Simulation summary

formula, case, theory, remark, impurity segregation energy with respect to the substitutional position in bulk Ru (negative = attractive) [eV]
Mo solute at the Σ7(21-30)[0001] STGB in hcp Ru, "substitutional at the most compressed Ru site, one solute per 0.61 nm²", r2SCAN, this method missed its lab check, -0.16